Task: estimate the SevenNet-l3i5+D3(BJ) (machine-learned potential) result for Se_P (site 2 of 3) in rhombohedral Ga4NP3 (R3m) (sublattice concentration 1/12).
Answer: substitution energy E_sub -0.18 eV

Q: What does DD-RSH-CAM give for Ga_Pt in tetragonal cesium tetrachloroplatinate(II) (P4/mmm) (sublattice concentration 1/4) (remark: doubtful)?
A: The theoretical maximum gap around the Fermi energy is 3.218 eV.

Q: What does HSE06 hybrid DFT give for the (11-20) surface of K3LaBr6 (R-3) (16.5 Å film)?
A: The specific surface energy is 0.19 J/m2.

Q: What does HSE06 hybrid DFT give for a (100) slab of Fe3Ir intermetallic (thickness ≈ 8 Å, indexed as {0001} in the underlying hexagonal cell)?
A: The total magnetic moment per atom is 2.54 Bohr magnetons per atom.

Task: estimate the MACE-MPA-0 (machine-learned potential) result for Sn_In (site 1 of 4) in monoclinic In4GaAl2N7 (indium gallium aluminum nitride) (Cm) (sublattice concentration 1/8).
Answer: substitution energy E_sub 0.03 eV

Q: What does optB88-vdW give for monoclinic La2AgGa2 intermetallic (C2/m)?
A: The N(E) within ~0.4 eV of E_F is 0.871 states/eV per atom.

Task: estimate the AM05 result for Y6Pd4MgGa (I4/mmm).
Answer: N(E) within ~0.4 eV of E_F 0.706 states/eV per atom

Q: What does r2SCAN meta-GGA give for Si3C (P-6m2)?
A: The formation enthalpy is 0.42 eV atom⁻¹.

Q: What does OFR2 give for Sb_S (site 2 of 5) in trigonal CdZn7S5Se3 (P3m1) (sublattice concentration 1/15) (remark: doubtful: the moment doesn't fit the electron count, so bands are partly filled on this k-mesh)?
A: The total spin magnetic moment of the cell is 0.750 Bohr magnetons and the largest local spin magnetic moment μ_spin is 0.177 Bohr magnetons.

Q: What does OFR2 give for V_Pt (q = 0) (site 1 of 4) in tetragonal Ca2ScPt7P3 (calcium scandium platinum phosphide) (I-4m2) (26 atoms per supercell)?
A: The N(E) within ~0.4 eV of E_F is 0.352 states/eV per atom.

Q: What does r2SCAN meta-GGA give for rhombohedral Mo6S7Br (R-3) (pair in the far arrangement)?
A: The theoretical maximum gap around the Fermi energy is 0.831 eV and the theoretical ε(lowest unoccupied) − ε(highest occupied) is 0.000 eV.

Task: estimate the r2SCAN meta-GGA result for H_i (q = 0) in C14 Be2W (36 atoms per supercell).
Answer: largest atomic shift in the host crystal 0.109 Å